Computed values

When orthorhombic ordered Hf0.25Ti0.75Si (Pmmm) is calculated with r2SCAN meta-GGA, the average volume per atom is 15.2 Å3/atom.
When monoclinic Al1 Ga1 Mg1 S3 Se1 (Cm) is calculated with HSE06 hybrid DFT, the calculated band-gap energy is 3.30 eV.
When rhombohedral Bi2 Na4 Zn1 (R-3m) is calculated with HSE12, the calculated direct band gap is 0.978 eV.
When tetragonal Re1 Ta2 (I4/mmm) is calculated with DFT-LDA, the C13 is 193.2 GPa, the C33 is 436.5 GPa, the C44 is 135.9 GPa, the Voigt-Reuss-Hill Poisson ratio ν_VRH is 0.296, the speed of sound (longitudinal, polycrystalline) is 4.974 km s⁻¹ and the S-wave velocity of the polycrystalline material is 2.676 km s⁻¹.